Computed values

Compound & Space group & System & Method & Remark & Result \\
\hline
single oxygen vacancy flanked by 2 N that substitute for 2 O, near the interface of amorphous HfO2 on amorphous SiO2 & - & 1.2 Å from interface 1 on the amorphous HfO2 side & HSE & one site in one model; a metastable level; a nearby site is lower; a lower state of another sort isn't counted; this method missed its lab check & (+1/0) charge transition level above the a-HfO2 VBM 1.61 eV \\
monoclinic ZrO2 & P21/c & interstitial N, net spin 1 μB at charge +4 and 0 μB at charge +3, in a metastable form at charge +3 & HSE & one charge is never the lowest (negative U) & total mass-weighted distortion ΔQ (+4/+3) 2.19 amu^½ Å; largest atom displacement on changing charge state, +4/+3 0.26 angstrom \\
rutile SnO2 & - & Zn_Sn, charge +2, spin 2, about C2v symmetry, nucleus: Sn with 6 O at 2.04 to 2.07 Å, 4.71 Å from the atom with the most spin, mean of 2 alike & r²SCAN on HSE06 geometries & a lower, rearranged state exists & Voronoi spin population of the atom -0.001 electrons \\
the reaction Ru(cymene)(chd)(g) + 2/3 O3(g) → Ru(s) + cyclo[C(C(CH2)(CH3))CHCHC(CH3)CHCH](g) + C6H6(g) + 2 H2O(g) & - & chd: 1,3-cyclohexadiene, cymene: p-cymene & ωB97M-V with measured sublimation enthalpies & this method missed its lab check & enthalpy of reaction at 298 K -6.23 eV \\
rhombohedral LaAlO3 & - & Sn_Al, charge -1, atom: Al with 6 O at 1.79 to 1.94 Å, 3.7 Å from the defect & HSE06 ΔSCF on r²SCAN geometries & such values missed their lab check, which had only other elements & Al 2p XPS chemical shift relative to the defect-free host -0.43 eV \\
formation of SiHClFSiF3 from SiF4 and SiHCl via gas-phase insertion & - & - & ωB97M-V//ωB97X-D3(BJ) & - & κ_Eck at 100 °C for the highest-lying TS 1; κ_Eck at 200 °C for the highest-lying TS 1; κ_Eck at 300 °C for the highest-lying TS 1; κ_Eck at 400 °C for the highest-lying TS 1 \\
sapphire (Al2O3) & - & Mo_Al, charge +1, spin 1, about C1 symmetry, nucleus: Al with 6 O at 1.85 to 1.97 Å, 3.27 Å from the atom with the most spin & PBEsol on HSE06 geometries & - & aluminum-27 nuclear quadrupole coupling eQV_zz/h 1.48 MHz; Voronoi spin population of the atom 0.005 electrons \\
gas-phase proton-transfer reaction NbCl2F3 + HCl → NbCl3F2 + HF & - & - & transition-state theory with Eckart tunneling on ωB97M-V//ωB97X-D3(BJ) & this method missed its lab check on rates & log₁₀ of the rate coefficient in cm³ molecule⁻¹ s⁻¹ at 100 °C in the high-pressure limit -17.9; log₁₀ of the rate coefficient in cm³ molecule⁻¹ s⁻¹ at 200 °C in the high-pressure limit -16.9; log₁₀ of the rate coefficient in cm³ molecule⁻¹ s⁻¹ at 300 °C in the high-pressure limit -16.3; log₁₀ of the rate coefficient in cm³ molecule⁻¹ s⁻¹ at 400 °C in the high-pressure limit -15.8 \\
RhAl & Pm-3m, #221 & freestanding (110) thin film (t = 5.05 nm), conduction along [1-10] at 300 K, 24 atomic planes thick & PBEsol + non-self-consistent spin-orbit coupling on rescaled r²SCAN geometries & not checked against measurements & Sharvin conductance per width GSh/W at a Fermi-level offset of -0.2 eV 22.4 G₀/nm; Sharvin conductance per width GSh/W at a Fermi-level offset of -0.1 eV 22.8 G₀/nm; Sharvin conductance per width GSh/W at a Fermi-level offset of +0.1 eV 26.8 G₀/nm; Sharvin conductance per width GSh/W at a Fermi-level offset of +0.2 eV 31.5 G₀/nm \\
O vacancy with added H near the SiO2/GaN(1-100) interface & - & 0.7 Å from interface 1 on the amorphous SiO2 side & HSE & one site in one model; the passivant doesn't stay bonded at the defect; not checked against measurements & E_bind(H) (relative to the isolated atom, εF at the VBM of GaN, positive if exothermic) 4.20 eV \\
baddeleyite-type HfO2 & - & S_O–Sc_Hf, charge 0, spin 1/2, on the O site with 3 Hf at a mean 2.08 Å, about C1 symmetry, nucleus: Hf with 6 O at 2.04 to 2.21 Å and 1 S at 2.85 Å, 2.85 Å from the atom with the most spin & PBEsol on HSE06 geometries & this charge is never the stable one; the isotropic part lacks core polarization & A_iso(¹⁷⁷Hf) 8.43 MHz; ¹⁷⁷Hf anisotropic hyperfine parameter b (A∥ = a + 2b) 2.80 MHz \\
2×1 reconstruction of the clean Ge(001) surface & - & reaction SbH3(g) → SbH2* + H* (dissociative adsorption; SbH2 goes to the Ge atom and H to the Sn atom) at the two atoms of one dimer (bare Ge and bare Sn), surface supercell of 2.56 nm² & HSE06-D3(BJ)//r²SCAN+rVV10 & not checked against measurements & E_ads before reaction (negative = bound) -1.06 eV; reaction energy with the separated reactants as the zero of energy, to the product -1.75 eV \\
ZrB2 & P6/mmm, #191 & Si_i & optB86b-vdW on r²SCAN geometries & not checked against measurements; may not be converged with the cell's size; it pushes an atom of B off its site & solution energy of Si relative to bulk Si 7.23 eV \\
OsSi & Pm-3m, #221 & freestanding (110) thin film (t = 1.25 nm), conduction along [1-10] at 300 K, 6 atomic planes thick & PBEsol + non-self-consistent spin-orbit coupling on rescaled r²SCAN geometries & not checked against measurements & Sharvin conductance per width GSh/W at a Fermi-level offset of -0.2 eV 8.74 G₀/nm; Sharvin conductance per width GSh/W at a Fermi-level offset of -0.1 eV 7.68 G₀/nm; Sharvin conductance per width GSh/W at a Fermi-level offset of +0.1 eV 6.17 G₀/nm; Sharvin conductance per width GSh/W at a Fermi-level offset of +0.2 eV 4.71 G₀/nm \\
amorphous In-Ga-Zn oxide (In:Ga:Zn = 3:1:1) & - & O atom (bonded to 2 In and 1 Ga; 3.92 Å from the defect) at interstitial H (charge -1; as a hydroxyl; nearest metals Zn at 2.3 Å, In at 2.4 Å, In at 2.5 Å, In at 3.0 Å and In at 3.2 Å) & r²SCAN & not checked against measurements; a learned potential made the glass; it may ionize in a larger cell; metals trap two of the electrons, and in HSE06 such forms are almost never as stable as charge +1; without the cell's charged background, about 0.2 eV higher per unit of positive charge; with the core hole its sign may differ & initial-state O 1s binding energy relative to the average for oxygen in the defect-free film -0.02 eV; initial-state chemical shift of the O 1s XPS binding energy from the same atom's defect-free value -0.10 eV \\
the reaction CH3C(CH2)NH2* → CH3C(CH)NH2* + H* on Al/Cu-terminated θ-CuAl2(101) & - & - & rev-vdW-DF2 & this method missed its lab check & forward activation barrier from the adsorbed reactant 1.15 eV; transition-state energy referenced to the vapor-phase reactant 0.18 eV \\
gas-phase dissociative electron attachment e⁻ + Co(MeCp)(C4H6) → Co(MeCp)⁻ + 1,3-C4H6 & - & ligand: butadiene & B2GP-PLYP-D3(BJ)//ωB97X-D3(BJ) & not checked against measurements & thermochemical threshold Eth(0 K) 2.73 eV \\
single Pb atom on free-standing ML 1H-MoSe2 with one empty Se column & - & landing site, 79 atoms in the sheet supercell & HSE06+rVV10 on r²SCAN+rVV10 geometries & - & HOMO level, with the atom-side vacuum level as zero -5.22 eV; E_LUMO vs. vacuum level on the side with the atom -4.19 eV \\
HfAu3 & Pmmn, #59 & averaged over crystal orientations, single-crystalline, specularity p = 0, a axis shorter than b & r²SCAN + a Boltzmann size-effect model & not checked against measurements; its bulk resistivity comes from a calculation that missed its lab check & thin-film resistivity at 295 K and 5 nm thickness 39.5 μΩ-cm; thin-film resistivity at 295 K and 10 nm thickness 31.4 μΩ-cm; thin-film resistivity at 295 K and 20 nm thickness 27.3 μΩ-cm; thin-film resistivity at 295 K and 50 nm thickness 24.9 μΩ-cm \\
gas-phase reaction of Co(CO)3 with CH3OH giving the oxidative-addition product CoH(CH3O)(CO)3 & - & - & ωB97X-D3(BJ) & - & Hirshfeld charge q_Co in reactant 1 0.06 e; d(O–H) of the reacting bond in the second reactant 0.96 angstrom; Mayer bond order (MBO) of the reactive O–H bond in the second reactant 0.98; q(O) (Hirshfeld, second reactant) -0.26 e \\
unfunctionalized TiC(100) & - & ordered monolayer of the phosphonic acid C12H27O3P (R-PO(OH)2 → RPO3H* + ½ H2, R = dodecyl), molecular coverage 3.57 nm⁻², 1 per periodic cell & rev-vdW-DF2 & not checked against measurements & ΔE_rxn per molecule (vs uncoated surface + gas, negative if favourable) -2.73 eV; monolayer formation energy per unit area from the uncoated surface and the gas (negative if favourable) -9.8 eV/nm²; work function of the unfunctionalized surface 4.72 eV \\
aqueous cleavage of the Si-Ge bond of SiH-Ge at a corner of a ten-atom cage cut from silicon and capped with H, as on a (111) face, with Si elsewhere (a cluster model of SiGe) by HF & - & 3 additional explicit H₂O, etchant at 1 mol L⁻¹, associative reaction path & LC-ωPBE-D3(BJ)/SMD//B3LYP-D4 & this method missed its lab check; no saddle was found, so a constrained structure stands in for it & ΔG(isolated reactants → transition state 2) for cleavage of the Si–Ge bond at 25 °C 137.8 kJ/mol \\
the aqueous equilibrium [Ru(C2H4NO2)2(H2O)2]⁺ + C2H4NO2⁻ ⇌ [Ru(C2H4NO2)3] + 2 H2O & - & ligand, in any protonation state: glycinate & r²SCAN-D4/SMD//B3LYP-D4 with 12 explicit outer waters & the same calculation in ωB97M-V/SMD missed its lab check; the method's mean absolute error on like measurements is 2.9 log units & decadic logarithm of the complexation constant at 25 °C 8.0 \\
atomic oxygen adsorbed on rhodium (111) with fluorine preadsorbed at 9.9 atoms/nm² & - & A = 1.01 nm² & optB88-vdW//rev-vdW-DF2 & the same calculation in rev-vdW-DF2 missed its lab check on clean surfaces & energy of formation from H2O(g) and H2(g) 0.75 eV; adsorption energy difference from the bare surface (positive if weaker) 0.59 eV \\